Calculated properties

Crystal, Case, Functional, Remark, Intensity-weighted band centre (harmonic) [1/cm], ω_harm (D in place of H) [1/cm]
amorphous SiO2 with a surface OH density of 4.1 nm⁻², "band of the rock of CH3 bonded to N (the lower in wavenumber of 2 such; 3 modes per cell) at the reacting site after the step O-H* + SiMe3(NMe2) → O-SiMe2(NMe2)* + CH4, cell area 1.5 nm²", r2SCAN+rVV10, "such values missed their lab check in r2SCAN+rVV10; one small patch, and a learned potential made the glass; noisy force constants; the product may have lower forms", 1146, 924